{"formula": "monoclinic HfO2(-111) with hydroxyl coverages of 2.3 OH/nm² (terminal) and 2.3 OH/nm² (bridging)", "case": "reaction O-Sn(NMe2)3* + H2O → O-Sn(NMe2)2(OH)* + HNMe2 (co-reactant's ligand exchange; following O-H* + Sn(NMe2)4 → O-Sn(NMe2)3* + HNMe2; the grafted Sn is bonded to two O of the surface), 1.31 nm² surface cell", "xc": "transition-state theory on RPBE//r²SCAN+rVV10", "remark": "r2SCAN+rVV10 missed its lab check on barriers; a higher saddle may lie on the way; the barrier may be largely the molecule's release from another site", "lg(r/s⁻¹) per free surface site, gas → TS, 1 Torr, 300 °C": 1.1, "lg(r/s⁻¹) per free surface site, gas → TS, 1 Torr, 400 °C": 1.3, "log10 of the rate constant in s⁻¹ from the adsorbed state at 100 °C": 4.2, "log10 of the rate constant in s⁻¹ from the adsorbed state at 200 °C": 6.3, "log10 of the rate constant in s⁻¹ from the adsorbed state at 300 °C": 7.6, "log10 of the rate constant in s⁻¹ from the adsorbed state at 400 °C": 8.5}
{"formula": "α-quartz SiO2 (10-10) slab, vicinal silanol coverage 7.6 nm⁻²", "case": "etch step (*O)2SiF2 + HF(g) + H2O(g) → (*O)SiF3 + *OH + H2O(g) (HF breaking the Si-O back bond, with H2O as the proton's relay; once the site has reacted with 1 HF), 1.31 nm² surface cell", "xc": "HSE06-D3(BJ)//r²SCAN+rVV10 with a ωB97M-V cluster correction", "remark": "r2SCAN+rVV10 missed its lab check on barriers; a lower path may exist", "barrier height ΔE‡ above the adsorbed pre-reaction complex [eV]": 1.21, "TS energy relative to isolated reactants [eV]": 0.02, "reverse activation barrier with respect to the adsorbed final state [eV]": 0.27}